2H-MoSe2, Bi dopant on a Mo site by r2SCAN+rVV10 (remark: this charge state isn't settled) → nearest-neighbor Bi-Se distance (charge state 0) 2.71 Å, magnitude of the Bi displacement from its lattice site for defect charge 0 0.18 Å, nearest-neighbor Bi-Se distance (charge state -1) 2.72 Å, magnitude of the Bi displacement from its lattice site for defect charge -1 0.24 Å